{"compound": "bixbyite In2O3", "system": "Cr interstitial, in the lowest form on its migration path", "method": "DFT (r2SCAN)", "remark": "depends on the cell's size; a rival form or path lies close; an unsure charge correction; not checked against measurements", "relaxation volume (charge +3, Fermi level at the valence band top) [Å³]": 10.5, "relaxation volume (charge +3, Fermi level at the conduction band bottom) [Å³]": 26.7}
{"compound": "an extra Ir atom in borophosphosilicate glass with three B and two P to 14 Si", "system": "charge +3, mean over cells' lowest sites", "method": "DFT (r2SCAN)", "remark": "the glass is a bond-switching model", "Bader charge of Ir [e]": 1.56, "net spin moment [μB]": 1}
{"compound": "h-BN", "space_group": "P63/mmc", "system": "Be on B's site next to Si on B's site, at the measured lattice, charge 0, atom: Be with 3 N at 1.54 to 1.56 Å, part of the defect", "method": "r2SCAN ΔSCF", "remark": "such values missed their lab check, which had only other elements; functionals differ on Be's initial-state shifts", "initial-state part of the Be 1s shift (relative to Be on B's site at charge -1) [eV]": 1.22, "final-state (screening) part of the Be 1s shift (relative to Be on B's site at charge -1) [eV]": -0.02}
{"compound": "HCHO adsorbate on Rh(111) with a preadsorbed Me-amd density of 2.5 nm⁻²", "system": "1.57 nm² cell, Me-amd: N,N'-dimethylacetamidinate", "method": "rev-vdW-DF2", "net Bader charge on the adsorbate [e]": -0.53, "work function change on adsorption [eV]": 0.02, "highest harmonic wavenumber of the adsorbate [cm-1]": 2917}
{"compound": "an intermediate of the gas-phase protolysis Co(EtCp)2 + HCl → Co(EtCp)Cl + EtCpH", "system": "doublet, whose only reacting bonds are the old Co-C and the new H-C; EtCpH: 1-ethylcyclopentadiene", "method": "ωB97X-D3(BJ)", "H-C distance (bond that the reaction forms) [Å]": 1.15, "H-C Mayer bond order (bond that the reaction forms)": 0.76}
{"compound": "gaseous W(OH)4Cl", "method": "ωB97M-V//ωB97X-D3(BJ)", "ground-state spin multiplicity": 2}
{"compound": "zincite (ZnO)", "system": "Cu substitutional on Zn paired with an O vacancy, net spin 1 μB at charge +2 and 0 μB at charge +1", "method": "HSE06 + one-dimensional multiphonon theory", "remark": "such values missed their lab check badly, and real capture can be far faster", "direct multiphonon capture cross-section at 300 K (electron capture at charge +2) [cm²]": 1.7e-13, "direct multiphonon capture cross-section at 150 K (electron capture at charge +2) [cm²]": 3.5e-13, "direct multiphonon capture cross-section at 450 K (electron capture at charge +2) [cm²]": 1e-13, "direct multiphonon capture coefficient at 300 K (electron capture at charge +2) [cm³/s]": 4e-06, "activation energy of the capture cross-section near 300 K (electron capture at charge +2) [eV]": -0.03}
{"compound": "amorphous SiO2 (OSiMe3: 2.1 nm⁻², OH: 2.1 nm⁻²)", "system": "O atom (in C4H13HfO4; bonded to C and Hf; one of 3 alike) of reacted Hf(OMe)4 (turned into C4H13HfO4 (with H from the slab, on O)), coverage 0.69 per nm²", "method": "HSE06 ΔSCF on r2SCAN+rVV10 geometries", "remark": "not checked against measurements; one small patch, and a learned potential made the glass; the surface is metastable, as it has a lower form; other products may be lower", "core-level O 1s binding-energy shift (relative to O bonded to C and Hf in gaseous Hf(OMe)4) [eV]": -1.22}
{"compound": "InGaZnO4 with an amorphous structure", "system": "reaction Zn-O + HCl → Zn-Cl + H-O of one molecule with one Zn-O bond, at one 1.97 Å bond picked for a low product, with the attacked Zn bonded to 4 O, and the leaving O to 2 Zn and 2 In at angles of 84°, 113° and 166° to the bond", "method": "PBE0-D3(BJ) on r2SCAN+rVV10 geometries", "remark": "the same calculation in r2SCAN+rVV10 missed its lab check on reaction energies; a learned potential made the glass; other bonds change too; the search is unsure in glasses with a metal; the molecule falls apart with no barrier; the attacked bond doesn't fully break", "reaction energy (from the free gas and the empty glass, negative if favourable) [eV]": -1.13}
{"compound": "overall reaction PtF6(g) + Al(CH3)3(g) = Pt(s) + AlF3(g) + 3CH3F(g)", "method": "CCSD(T) with measured sublimation enthalpies", "reaction enthalpy at 298 K [eV]": -13.73}
{"compound": "MgO", "space_group": "Fm-3m, no. 225", "system": "N substitutional on O paired with a Na substitutional on Mg, charge +1, spin 1/2, about Cs symmetry, nucleus: Mg with 5 O at 1.93 to 2.15 Å and 1 N at 1.97 Å, 1.97 Å from the atom with the most spin", "method": "r2SCAN on HSE06 geometries", "remark": "this charge is never the stable one; the isotropic part lacks core polarization", "isotropic ²⁵Mg hyperfine coupling a [MHz]": 2.50, "axial ²⁵Mg hyperfine coupling b (A∥ = a + 2b) [MHz]": -0.27}
{"compound": "HfZrO4", "space_group": "Pc, no. 7", "system": "Ti substitutional on Hf paired with the H interstitial, polar orthorhombic phase, Hf and Zr in alternate (001) planes, charge -2, spin 1/2, about C1 symmetry", "method": "r2SCAN on HSE06 geometries", "net spin on all the H atoms [electrons]": 0.01, "net spin on all the Hf atoms [electrons]": 0.01, "net spin on all the O atoms [electrons]": 0.06, "net spin on all the Ti atoms [electrons]": 0.90, "net spin on all the Zr atoms [electrons]": 0.03}
{"compound": "gas-phase ion-pair formation e⁻ + ZnMe2(SMe2) → ZnMe(SMe2)⁺ + CH3⁻ + e⁻", "method": "CCSD(T)//ωB97X-D3(BJ)", "remark": "not checked against measurements", "thermochemical threshold energy at 0 K [eV]": 8.13}
{"compound": "Ru(0001)-(2×2) with 0.25 ML of O in hcp sites", "system": "surface Ru atom (bonded to 9 Ru, and to I of the adsorbate; 1.2 Å below the adsorbate-free surface's top heavy atom) beside intact adsorbed HI, coverage 0.99 per nm²", "method": "r2SCAN ΔSCF on r2SCAN+rVV10 geometries", "remark": "its lab check passed, but had no case like this; at best metastable, as a reacted form is lower", "core-level Ru 3d5/2 binding energy (from the Fermi level, calibrated to one measured line) [eV]": 279.59, "core-level Ru 3d5/2 binding-energy shift (relative to the substrate's own line) [eV]": -0.41, "initial-state part of the Ru 3d5/2 shift (relative to the substrate's own line) [eV]": -0.40, "final-state (screening) part of the Ru 3d5/2 shift (relative to the substrate's own line) [eV]": -0.01}
{"compound": "(01-12) InF3", "system": "reaction In(OH)2* + F* → In vacancy + InF(OH)2(g) at a top In atom (originally bonded to 6 F), 1.17 nm² cell", "method": "RPBE//r2SCAN+rVV10", "remark": "not checked against measurements", "desorption energy of the etch product [eV]": 3.30}
{"compound": "vapor-phase ligand metathesis of Ti(CH3)Cl3 with SiH2I2 giving TiCl3I and SiH2ICH3", "method": "transition-state theory with Eckart tunneling on CCSD(T)//ωB97X-D3(BJ)", "remark": "not checked against measurements; its basis overbinds saddles with such heavy atoms, so the barrier is probably too low", "log10 of the rate constant in cm³ molecule⁻¹ s⁻¹ (100 °C, high-pressure limit)": -31.0, "log10 of the rate constant in cm³ molecule⁻¹ s⁻¹ (200 °C, high-pressure limit)": -27.9, "log10 of the rate constant in cm³ molecule⁻¹ s⁻¹ (300 °C, high-pressure limit)": -25.9, "log10 of the rate constant in cm³ molecule⁻¹ s⁻¹ (400 °C, high-pressure limit)": -24.5}
{"compound": "monoclinic ZrO2", "system": "N substitutional on O paired with a Ti substitutional on Zr, charge 0, spin 1/2, on the O site with 3 Zr at a mean 2.09 Å, about C1 symmetry, nucleus: O with 3 Zr at 2.03 to 2.18 Å, 2.82 Å from the atom with the most spin", "method": "r2SCAN on HSE06 geometries", "remark": "this charge is never the stable one; in a test radical the isotropic part was over 25% off the all-electron value", "isotropic ¹⁷O hyperfine coupling a [MHz]": -10.6, "axial ¹⁷O hyperfine coupling b (A∥ = a + 2b) [MHz]": -5.42}
{"compound": "β-Si3N4", "system": "Tc substitutional on Si, net spin 1 μB at charge 0 and 0 μB at charge -1", "method": "hybrid DFT (HSE06)", "remark": "such values missed their lab check", "relaxation energy (charge 0, from the geometry of charge -1) [eV]": 0.66, "Huang Rhys factor (charge 0, from the geometry of charge -1)": 12, "effective phonon energy (charge 0, along the 0/-1 configuration coordinate) [meV]": 44, "relaxation energy (charge -1, from the geometry of charge 0) [eV]": 0.68, "Huang Rhys factor (charge -1, from the geometry of charge 0)": 12, "effective phonon energy (charge -1, along the 0/-1 configuration coordinate) [meV]": 45}
{"compound": "zinc-blende AlAs", "space_group": "F-43m", "system": "Be on Al's site next to Be on Al's site, in its lowest form at each charge", "method": "hybrid DFT (HSE06)", "remark": "not checked against measurements", "transition level above valence band (0/-1) [eV]": 0.33, "pressure coefficient of the transition level's height above the valence band (0/-1) [meV/GPa]": -48, "pressure coefficient of the transition level's depth below the conduction band (0/-1) [meV/GPa]": 27}
{"compound": "corundum (Al2O3)", "system": "La substitutional on Al paired with an O vacancy, net spin 1 μB at charge -1 and 0 μB at charge -2", "method": "DFT (r2SCAN)", "remark": "the spin is unsure; one charge would lose its carrier to a band; this method missed its lab check", "transition level above valence band (-1/-2) [eV]": 7.26, "transition level below conduction band (-1/-2) [eV]": -0.11}
{"compound": "amorphous Ga-Zn-O with Ga:Zn = 1:5", "system": "Zn atom (bonded to 4 O; 2.37 Å from the defect) at an O vacancy holding two H (charge +2; as one H on metal and a hydroxyl; the missing O was bonded to 2 Ga and 1 Zn; nearest metals Ga at 1.7 Å, Zn at 2.0 Å, Ga at 2.9 Å, Zn at 3.0 Å and Ga at 3.3 Å)", "method": "DFT (r2SCAN)", "remark": "such values missed their lab check; a learned potential made the glass", "quadrupole coupling C_Q of ⁶⁷Zn [MHz]": -27.3, "field-gradient asymmetry η": 0.40}
{"compound": "rhombohedral LaAlO3", "system": "La vacancy, net spin 3 μB at charge 0 and 2 μB at charge -1", "method": "hybrid DFT (HSE06)", "remark": "the spin is unsure; the carrier changes its orbital on the way; from an extrapolated curve; such barriers missed their lab check, and real ones can be far lower", "classical capture barrier from the configuration-coordinate curves (hole capture at charge -1) [eV]": 0.06, "Marcus capture barrier (hole capture at charge -1) [eV]": 0.07}
{"compound": "the reaction CO2* → CO* + O* on Al/Ru-terminated RuAl(110)", "method": "optB88-vdW//rev-vdW-DF2", "remark": "not checked against measurements", "reaction energy (each species adsorbed separately) [eV]": -1.66}
{"compound": "rutile GeO2", "system": "Cd substitutional on Ge, charge 0, spin 1, about D2h symmetry, nucleus: Ge with 6 O at 1.87 to 1.89 Å, 3.46 Å from the atom with the most spin, mean of 4 alike", "method": "r2SCAN on HSE06 geometries", "quadrupole coupling eQVzz/h of ⁷³Ge [MHz]": 12.6, "net spin on the atom (in its Voronoi cell) [electrons]": -0.002}